{"compound": "BaPbZr2O6 (barium lead zirconium oxide)", "space_group": "Pmm2, orthorhombic", "method": "DFT (PBEsol)", "mean electron effective mass [m_e]": 0.68}
{"compound": "Ge2Sb2Te5", "space_group": "Cm, monoclinic", "system": "(001) biaxial strain, ε = +2%", "method": "DFT (PBE)", "longest distance from Sb to its first shell of neighbours [Å]": 3.351, "strain normal to the (001) plane [%]": -0.589}
{"compound": "ScBiFe2O6", "space_group": "R3", "system": "no spin", "method": "DFT (PBEsol)", "lattice constant a [Å]": 5.266, "lattice constant c [Å]": 12.94, "density [g/cm³]": 7.400, "mean distance to the nearest neighbour [Å]": 1.974}
{"compound": "ordered SnS1.5Se0.5", "space_group": "Imm2, orthorhombic", "system": "-2.4% uniaxial strain parallel to [100]", "method": "r2SCAN meta-GGA", "longest distance from Sn to its first shell of neighbours [Å]": 2.705, "mean transverse strain [%]": 0.531}
{"compound": "delafossite CuInO2", "space_group": "R-3m", "system": "+0.8% biaxial strain in the (11-20) plane", "method": "DFT (PBEsol)", "calculated smallest direct gap [eV]": 0.622}
{"compound": "PbAs2S4", "space_group": "Pnma, orthorhombic", "system": "(010) biaxial strain, ε = +1.5%", "method": "DFT (PBE)", "calculated band gap [eV]": 0.87}
{"compound": "LiGa intermetallic", "space_group": "Fd-3m, cubic", "system": "at the lattice parameters of LiAl", "method": "WC", "density of states within about 0.2 eV of the Fermi level [states/eV per atom]": 0.188, "mean Fermi velocity [10⁵ m/s]": 5.994}
{"compound": "CaAu5 intermetallic", "space_group": "P6/mmm, hexagonal", "method": "DFT (PBEsol)", "remark": "doubtful", "density of states within about 0.2 eV of the Fermi level [states/eV per atom]": 0.312}
{"compound": "Al6P5N", "space_group": "P31m, trigonal", "system": "(0001) biaxial strain, ε = +2.4%", "method": "PET-OMAD-S (machine-learned potential)", "volume [Å³/atom]": 19.0}
{"compound": "ScAlO3 perovskite", "space_group": "Pnma, orthorhombic", "system": "(001) biaxial strain, ε = +1.2%", "method": "DFT (PBE)", "longest distance from Al to its first shell of neighbours [Å]": 1.960, "strain normal to the (001) plane [%]": -0.794}
{"compound": "RbCuO (rubidium copper oxide)", "space_group": "I4/mmm, tetragonal", "method": "HSE06 hybrid DFT", "calculated band gap [eV]": 2.82}
{"compound": "Li3CrF6 (lithium chromium fluoride)", "space_group": "P-4n2, tetragonal", "method": "PBE+U", "volume [Å³/atom]": 10.4}